Calculated properties

Task: estimate the MACE-MPA-0 (machine-learned potential) result for a neutral iron-site vacancy (next to 4 Fe, 4 Ni and 4 Pt) in tetragonal intermetallic MnFe2PtNi2 in P4mm (54 atoms per supercell, pure elements as reference) (remark: not the ground state).
Answer: formation energy 1.38 eV

Task: estimate the DFT-PBEsol result for a neutral silicon-site vacancy in orthorhombic PtSbSi in Pbca (24 atoms per supercell, pure elements as reference).
Answer: formation energy 2.36 eV

Task: estimate the PBEsol+D3(BJ) result for a neutral zinc-site vacancy (site 2 of 2) in orthorhombic magnesium zinc oxide (MgZnO2) in Cmmm (24 atoms per supercell, pure elements as reference).
Answer: formation energy 5.12 eV

Task: estimate the r²SCAN+D3(BJ)-ATM result for a neutral hydrogen interstitial defect in orthorhombic Cd2Mg2S3Se in Cmmm (32 atoms per supercell, pure elements as reference).
Answer: formation energy 1.55 eV

Q: What does r²SCAN+rVV10 give for a neutral aluminum-site vacancy (site 2 of 3) in rhombohedral Al3B2N5 in R3m (40 atoms per supercell, pure elements as reference)?
A: The formation energy is 8.19 eV.

Q: What does DFT-PBEsol give for a neutral Mg vacancy in MgPtAu6 in C2/m (32-atom cell, from the pure elements)?
A: The formation energy is 2.83 eV.

Q: What does PET-OMat-S (machine-learned potential) give for a neutral silicon-site vacancy in rhombohedral lanthanum iron silicide (LaFe2Si) in R3m (32 atoms per supercell, pure elements as reference)?
A: The formation energy is 2.89 eV.

Task: estimate the r²SCAN+D4 result for neutral nitrogen on the aluminum site (site 2 of 3) in trigonal Al6N5P in P31m (36 atoms per supercell, pure elements as reference) (remark: doubtful: it includes the strain energy of another functional's geometry).
Answer: formation energy 10.23 eV